Computed values

## amorphous SiO2 with 4.1 OH per nm², band of the bend of OH bonded to Si (the 2nd highest in wavenumber of 3 such; one mode per cell) at the reacting site before the step O-H* + SiH3(NiPr2) → O-SiH3* + HNiPr2, 1.5 nm² cell
PBEsol results
remark: such values missed their lab check in r2SCAN+rVV10; one small patch, and a learned potential made the glass
harmonic vibrational frequency: 908 cm^-1

## I⁻ production by DEA to gas-phase GeCl3I with GeCl3 as the neutral fragment
r²SCAN-D4//ωB97X-D3(BJ) results
remark: not checked against measurements
0 K thermochemical threshold energy: -0.57 eV

## W in Im-3m, P in an interstitial position, ground-state configuration, P adjacent to 6 W, P2 gas as the P reservoir
r2SCAN results
remark: not checked against measurements
dissolution energy neglecting zero-point vibrations: 4.85 eV
solution energy E_sol including zero-point energy: 4.92 eV

## a-In–Ga–Zn–O with cation ratio In:Ga:Zn = 1:3:6, In atom (neighbours O at 2.02, 2.11, 2.11, 2.25, 2.27 and 2.37 Å; nearest metal Ga at 2.93 Å), defect-free quenched configuration #3
r²SCAN ΔSCF results
remark: not checked against measurements; a learned potential made the glass
XPS chemical shift ΔE_b of the In 3d level relative to its mean in the defect-free film: 0.01 eV

## CoSi2(111) (bare, Si-Co-Si termination), Cl atom (bonded to Si of the surface; one of 2 alike) of reacted WCl5 (split into Cl2W (on Co and Si), 2 × Cl (on Si) and Cl (on Co and Si)), surface coverage 0.91 nm⁻²
PBEsol ΔSCF on r²SCAN+rVV10 geometries results
remark: not checked against measurements; other products may be lower
chemical shift of the chlorine 2p3/2 binding energy relative to chlorine bonded to hydrogen in HCl vapour, corrected by adding the work function of the adsorbate-free surface: -3.92 eV

## gaseous Re(OH)2⁻, anion of: dihydroxorhenium
ωB97M-V//ωB97X-D3(BJ) results
spin multiplicity of the lowest electronic state: 5

## amorphous In-Ga-Zn oxide (In:Ga:Zn = 3:1:1), O atom (neighbours In at 2.12 Å (which has 6 O), In at 2.19 Å (5 O), In at 2.20 Å (6 O), In at 2.25 Å (6 O)), defect-free, quenched sample 3, 1 eV broadening, energy scale calibrated to ZnO's measured peak
LAK with a full core hole on r²SCAN geometries results
remark: such values missed their lab check; a learned potential made the glass
O K-edge absorption onset at a cross section of 0.25 Mb: 531.88 eV
centre of gravity of the oxygen K-edge X-ray absorption spectrum over 528–548 eV: 538.27 eV
oxygen K-edge absorption peak energy (1st of 2 peaks): 533.5 eV
O K-edge NEXAFS peak energy (2nd peak out of 2): 538.7 eV

## (2×2) phase of oxygen on Ru(0001) (0.25 monolayer, threefold hcp sites) after chlorine adsorption to a coverage of 11.9 atoms nm⁻², reaction HCl(g) → Cl(surface) + 1/2 H2(g), 1.01 nm² slab cell
r²SCAN+rVV10 results
remark: this method missed its lab check; a rebuilt layer, which a real surface needn't reach
cumulative average reaction energy up to this coverage, starting from zero: -0.49 eV